Calculated properties

A surface Ru atom (bonded to 6 Al and 4 Ru, and to N of the adsorbate; 0.2 Å above the adsorbate-free surface's top heavy atom; one of 2 alike) beside intact adsorbed SiMe2(NMe2)2 on clean RuAl(110) slab (surface coverage 1.00 nm⁻²) was studied in RPBE ΔSCF on r²SCAN+rVV10 geometries (remark: its lab check passed, but had no case like this), where its ΔBE(Ru 3d5/2) vs. the substrate peak equals 0.14 eV.